{"formula": "formation of [Hf(C6H4O2)(OH)4]²⁻ and 2 H2O from [Hf(OH)6]²⁻ and C6H6O2 in aqueous solution", "case": "ligand, in any protonation state: catecholate", "xc": "ωB97M-V/SMD//B3LYP-D4 with no outer waters", "remark": "not checked against measurements, and ωB97M-V/SMD's mean absolute error on binding constants is 8.1 log units", "log K at 25 °C": 11.4, "standard Gibbs free energy of reaction at 25 °C [kJ/mol]": -65.1}
{"formula": "cubic Laves phase Al2Y", "case": "single-crystalline, specularity parameter p = 0, average over crystal orientations", "xc": "r²SCAN with spin–orbit coupling + a Boltzmann size-effect model", "remark": "not checked against measurements; its bulk resistivity comes from a calculation that missed its lab check", "line resistivity at 295 K (5 nm CD, aspect ratio 1) [uOhm cm]": 65.1, "line resistivity at 295 K (10 nm CD, aspect ratio 1) [uOhm cm]": 46.4, "line resistivity at 295 K (20 nm CD, aspect ratio 1) [uOhm cm]": 36.9, "line resistivity at 295 K (50 nm CD, aspect ratio 1) [uOhm cm]": 31.4}